| Crystal | Space group | Case | Functional | Remark | Result |
|---|---|---|---|---|---|
| (0001)-oriented AlN with three-quarters of a monolayer of fluorine atoms, referenced to the topmost aluminum layer | - | surface Al atom (bonded to F and 3 N; 1.7 Å below the adsorbate-free surface's top heavy atom; one of 2 alike) beside reacted HBr (split into Br (on Al) and H (on F)), at a coverage of 1.00/nm² | PBEsol ΔSCF on r²SCAN+rVV10 geometries | its lab check passed, but had no case like this; the slab has an unscreened polarization field; the slab's own field lowers the top's lines by roughly 0.55 eV against the substrate's; other products may be lower | core-level Al 2p3/2 binding-energy shift (relative to the substrate's own line) -0.27 eV |
| hydroxylated monoclinic ZrO2(-111), with 4.5 bridging OH per nm² | - | surface Zr atom (bonded to 6 O, and to Cl of the adsorbate; 1.5 Å below the adsorbate-free surface's top heavy atom; one of 2 alike) beside reacted PCl3 (split into ClP (on O) and 2 × Cl (on Zr)), coverage 0.75 per nm² | PBEsol ΔSCF on r²SCAN+rVV10 geometries | its lab check passed, but had no case like this; its calibration, in a metal, may not carry over; other products may be lower; less sure for a transition metal in a compound | core-level Zr 3d5/2 binding energy (from the vacuum level of the adsorbate-free surface, calibrated to one measured line) 185.94 eV |
| 3C-SiC | F-43m | B on Si's site next to O on C's site, 3C polytype, charge +1, C3v symmetry, local vibrational mode: the only one, mostly of atoms other than the defect's B and O, 2-fold degenerate, in a phonon gap | HSE06 at r²SCAN's lattice | its lab check passed, but had no case like this | harmonic wavenumber 706 cm-1 |
| gaseous MoOCl(OEt) | - | name: chloro(ethoxo)oxomolybdenum | G0W0@ωB97X-D3(BJ)//ωB97X-D3(BJ) | not checked against measurements | binding energy of occupied level 13 (counted from the highest, with levels of like energy grouped) 15.5 eV; binding energy of occupied level 14 (counted from the highest, with levels of like energy grouped) 16.7 eV; binding energy of occupied level 15 (counted from the highest, with levels of like energy grouped) 16.8 eV; binding energy of occupied level 16 (counted from the highest, with levels of like energy grouped) 21.1 eV; binding energy of occupied level 17 (counted from the highest, with levels of like energy grouped) 24.1 eV; binding energy of occupied level 18 (counted from the highest, with levels of like energy grouped) 24.6 eV |
| α-quartz SiO₂(101̄0) surface with 7.6 vicinal Si-OH groups per nm² | - | etch step (*O)2SiF2 + HF(g) + HF(g) → (*O)SiF3 + *OH + HF(g) (HF breaking the Si-O back bond, with a second HF as the proton's relay; once the site has reacted with 1 HF), cell area 1.31 nm² | r²SCAN+rVV10 | not checked against measurements; a better way to the gas may need less | desorption energy of the gaseous product 0.36 eV |
| SiBrCH₃(ads) → CH₃(ads) + SiBr(ads) on W(110) | - | - | optB88-vdW//rev-vdW-DF2 | the same calculation in rev-vdW-DF2 missed its lab check; the path may rise further; only an estimate, as no saddle converged | activation barrier from the adsorbed reactant 0.19 eV |
| monoclinic HfO₂ | P2₁/c, monoclinic | S_O–Ba_Hf, charge -1, spin 1/2, on the O site with 3 Hf at a mean 2.08 Å, about C1 symmetry, nucleus: Hf with 7 O at 2.05 to 2.29 Å, 3.39 Å from the atom with the most spin | HSE06 | this charge is never the stable one; the isotropic part lacks core polarization | principal ¹⁷⁷Hf hyperfine value (smallest in size) -8.73 MHz; principal ¹⁷⁷Hf hyperfine value (middle in size) -9.15 MHz; principal ¹⁷⁷Hf hyperfine value (largest in size) -9.96 MHz |
| HfSi₂ | Cmcm, orthorhombic | free-standing (001) nanofilm (thickness 0.73 nm), 4-atomic-layer film with current flowing along [11̄0] at 300 K | PBEsol + non-self-consistent spin-orbit coupling on rescaled r²SCAN geometries | not checked against measurements | ballistic conductance per width (Fermi level shifted by -0.2 eV) 4.54 G₀/nm; ballistic conductance per width (Fermi level shifted by -0.1 eV) 4.83 G₀/nm; ballistic conductance per width (Fermi level shifted by +0.1 eV) 4.35 G₀/nm; ballistic conductance per width (Fermi level shifted by +0.2 eV) 3.97 G₀/nm |
| C | Fd3̄m, cubic | Zn_C center, charge -1, spin 1/2, about C3v symmetry, nucleus: C with 4 C at 1.53 to 1.54 Å, 3.73 Å from the atom with the most spin, mean of 3 alike | HSE06 | - | principal ¹³C hyperfine value (smallest in size) 3.58 MHz; principal ¹³C hyperfine value (middle in size) 3.72 MHz; principal ¹³C hyperfine value (largest in size) 7.05 MHz; core-polarization part of the isotropic ¹³C hyperfine coupling -0.80 MHz |
| TiSi₂ | Fddd, orthorhombic | Ta randomly substituted for Ti, 6.2 defects per 100 lattice sites, i.e. 19% of the Ti sublattice | LDA on PBEsol geometries | - | density of states at the Fermi level 0.29 states/(eV atom) |
| H₂O* → OH* + H* on Ru(0001) precovered with 6.9 CH₃/nm² | - | supercell area of 1.02 nm² | r²SCAN+rVV10//rev-vdW-DF2 | the same calculation in rev-vdW-DF2 missed its lab check on clean surfaces' barriers; any barrier to entering the layer is left out | energy of the transition state relative to the gas-phase reactant 0.13 eV |
| clean rutile SnO₂(110) | - | ordered monolayer of the thiol C10H5F17S (R-SH → RS* + H*, R = 1H,1H,2H,2H-perfluorodecyl, H* on a surface anion), grafting density 2.33 molecules/nm², 1 per simulation cell | r²SCAN+rVV10 on rev-vdW-DF2 geometries | this kind of calculation missed its lab check; sensitive to the slab's thickness; such changes were mostly too negative | change in work function on coating (the step in the vacuum level, with no band bending) -0.03 eV |
| InGaZnO₄ | P2/m, monoclinic | Va_Zn–W_In, ordered-cation cell, In site, coordination number 6 (O), d_avg = 2.19 Å, M = 0 μB (q = +1), M = 1 μB (q = 0) | HISS | - | mass-weighted displacement ΔQ between the charge states (+1/0) 2.58 amu^½ Å; largest displacement of an atom between the charge states (+1/0) 0.25 Å |
| initially clean Al(110) with 1.1 O atoms added per nm² | - | recoil ejection of O from the surface, 9.075 eV primary knock-on atom O in the topmost position, 3 O–Al bonds to the slab, directed along the normal toward vacuum, 0.90 nm² cell, 0 K, one simulation | r²SCAN molecular dynamics | - | magnetic moment within the O's atomic spheres (at 64.16 fs) 1.27 μB; magnetic moment within the O's atomic spheres (at 82.97 fs) 1.31 μB |
| zinc-blende SiGe | F-43m | C on Si's site next to a vacancy of Ge, an ordered alloy, net spin 0 μB at charge 0 and 1 μB at charge -1 | HISS | the same atoms are lower as another defect; the spin is unsure; may be a broken-symmetry spin state; such values missed their lab check | emission width at 0 K (hole capture at charge -1) 0.07 eV |
| a-InGaO (In:Ga = 2:1) | - | O atom (bonded to 1 In and 2 Ga; 3.75 Å from the defect) at an O vacancy (charge 0; the missing O was bonded to 2 In and 1 Ga; nearest metals Ga at 1.6 Å, In at 1.9 Å, In at 2.6 Å, Ga at 3.1 Å and In at 3.6 Å) | r2SCAN | such values missed their lab check; a learned potential made the glass; the sign means little, as η is near 1 | quadrupole coupling C_Q of ¹⁷O -4.39 MHz; field-gradient asymmetry η 0.99 |
| amorphous Al2O3 with 7.2 F per nm² | - | C atom (in CF; bonded to F, and to O and Al of the surface) of reacted CF2 (split into CF (on Al and O) and F (on Al)), coverage 0.90 per nm² | r²SCAN ΔSCF on r²SCAN+rVV10 geometries | not checked against measurements; one small patch, and a learned potential made the glass; the surface is metastable, as it has a lower form; other products may be lower; less sure, as electrons probably drifted into a level that the hole pulls down | core-level C 1s binding-energy shift (relative to C bonded to 2 F in gaseous CF2) -2.36 eV; final-state (screening) part of the C 1s shift (relative to C bonded to 2 F in gaseous CF2) -2.69 eV |
| a-GaZnO (Ga:Zn = 5:1) | - | Ga atom (neighbours O at 1.82, 1.90 and 1.93 Å; H at 1.54 Å; nearest metal Zn at 3.05 Å; 1.54 Å from the defect) at an O vacancy with one H 2.8 Å away (charge -1; as H on metal; the missing O was bonded to 3 Ga; the metals nearest to the vacant site are Ga at 1.5 Å, Ga at 1.6 Å, Ga at 2.3 Å, Ga at 2.9 Å and Ga at 3.1 Å) | LAK on r²SCAN geometries | such values missed their lab check; a learned potential made the glass; metals trap two of the electrons | quadrupole coupling C_Q of ⁷¹Ga -23.9 MHz; field-gradient asymmetry η 0.69 |
| clean (111) surface of Cu₂O | - | Si atom (in H2ISi; bonded to 2 H and I, and to O of the surface) of reacted SiH2I2 (split into H2ISi (on Cu and O) and I (on Cu)), at a coverage of 0.81/nm² | r²SCAN on r²SCAN+rVV10 geometries | another termination may be more stable; the surface is metastable, as it has a lower form; includes a rearrangement of the slab; other products may be lower; less sure, as electrons probably drifted into a level that the hole pulls down | Bader charge of Si (with the core hole, counting its charge) 1.76 e; adsorbate's gain of Bader electrons with the core hole (which overstates the charge transfer) 0.46 |
| isolated Nb adatom at a close-packed step edge of Rh(100) | - | - | transition-state theory on r²SCAN+rVV10 with PBEsol's prefactor | this method missed its lab check on barriers; the program warned about an electronic state; the slab's magnetism may be an artefact | rate per path of hopping along the step's foot (25 °C) 0.026 s⁻¹; rate per path of hopping along the step's foot (100 °C) 19 s⁻¹; rate per path of hopping along the step's foot (250 °C) 36000 s⁻¹; rate per path of hopping along the step's foot (400 °C) 2.3e+06 s⁻¹ |
| Rh(CH₂CHCH₂)(CO)₂ + SiH₂Cl₂ → Rh(CH₂CHCH₂)(SiH₂Cl)Cl(CO)₂ (gas phase, oxidative addition) | - | - | PW6B95-D3(BJ)//ωB97X-D3(BJ) | the same calculation in ωB97M-V missed its lab check on transition metals' reaction enthalpies; the path may end in a higher isomer of the product | reaction enthalpy at 298 K 18.8 kJ/mol |
| C-type Y₂O₃ | - | Va_O–Al_Y, charge -1, spin 1/2, on the Y site with 6 O at a mean 2.28 Å, about C1 symmetry, nucleus: O with 4 Y at 2.25 to 2.34 Å, 4.35 Å from the atom with the most spin | HSE06 | - | net p spin on the atom (in its PAW sphere) 0.005 electrons |
| gas-phase silylation ScCp2Cl + SiH4 → Sc(SiH3)CpCl + CpH | - | - | PBE0-D3(BJ)//ωB97X-D3(BJ) | not checked against measurements; the saddle lies below the separated products | activation enthalpy at 298 K (from separated reactants, singlet path) 117.3 kJ/mol |
| polar Pca2₁ phase of HfO₂ with 6.25 cat.% Si and 6.25 cat.% Ti | - | fully relaxed (zero stress), one Hf₂₈Si₂Ti₂O₆₄ SQS realization, single ferroelectric domain, Voigt axes 1 ∥ long lattice vector and 3 ∥ P counted from fluorite | r2SCAN | not checked against measurements; the polar phase is strongly distorted | elastic constant C11 200 GPa; elastic constant C22 392 GPa; elastic constant C33 343 GPa; elastic constant C23 145 GPa; elastic constant C13 31 GPa; elastic constant C12 120 GPa |